Calculated properties

Within MACE-MPA-0 (machine-learned potential), ordered Cd₀.₂₅Hg₀.₇₅S₀.₅Te₀.₅ (R3m) (ε_[11̄00] = -2%, uniaxial) is found to have a volume per atom of 32 A^3/atom.

CoCu₆Nb₂Ti (P4mm) was studied in DFT-r2SCAN, where its mass per unit volume equals 8.488 g/cm3, its average nearest-neighbor distance equals 2.496 Å, its unit-cell edge length a equals 2.936 Å and its average nearest-neighbor distance at the 14-coordinate Co site equals 2.654 Å.